Simulation summary

- Ta2O5 [Pmm2]: SevenNet-l3i5 (machine-learned potential) (remark: doubtful) formation energy -2.80 eV per atom [measured: Ta2O5 (β, orthorhombic): formation enthalpy = -2047.3 kJ/mol]
- Cd2InPO2 [I4/mmm, tetragonal]: MACE-MPA-0 (machine-learned potential) formation energy -0.55 eV per atom